{"compound": "monoclinic HfO2", "space_group": "P21/c", "system": "Ba on Hf's site next to a vacancy of O, charge +1, spin 1/2, on the O site with 3 Hf at a mean 2.08 Å, about C1 symmetry, nucleus: O with 2 Hf at 2.07 to 2.25 Å, 1 O at 2.31 Å and 1 Ba at 2.42 Å, with the most spin", "method": "r2SCAN on HSE06 geometries", "remark": "this charge is never the stable one; in a test radical the isotropic part was over 25% off the all-electron value", "isotropic ¹⁷O hyperfine constant A_iso [MHz]": -90.0, "uniaxial hyperfine constant b of the oxygen-17 nucleus (A∥ = a + 2b) [MHz]": -97.8}